First-principles data

According to r²SCAN, a B$_\text{C}$ center (site 4 of 7) in Hf$_{4}$Zr$_{3}$C$_{7}$ (Cm, monoclinic) (on 1 of 21 sublattice sites) has an energy of substitution of 1.34 eV.

According to HSE, MgSO$_{4}$ (Pmn2$_{1}$, orthorhombic) has a unit cell dimension a of 5.917 Å, a cell length b of 4.721 Å and a lattice constant c of 4.650 Å.

According to BEEF-vdW, the (110) surface of CaY8 (I4/mmm) (7.5 Å film) has a workfunction of 3.01 eV.

At the mTASK level, Sc$_{3}$Cu$_{2}$Al (P4/mmm, tetragonal) shows a calculated electronic band gap of 0.00 eV.

According to PET-OMat-S (machine-learned potential), ordered Ba$_{0.5}$Sr$_{1.5}$Zn (C2/m, monoclinic) (remark: without LO-TO splitting) has a highest phonon wavenumber at q = 0 (without LO–TO splitting) of 142 cm⁻¹.

According to LDA, Y2Ni4GaGe3 (P-4m2) has a near-Fermi-level density of states (DOS, window half-width ≈ 0.4 eV) of 0.610 states/eV per atom.

According to optPBE-vdW, Mn2VPO7 (Cm) has a largest atomic spin magnetic moment of 4.342 μ_B.

According to r²SCAN, V substituting for Nb (site 2 of 2) in Ta2Nb2TiC5 (R3m) (1 in 8) has an energy of substitution of 0.59 eV.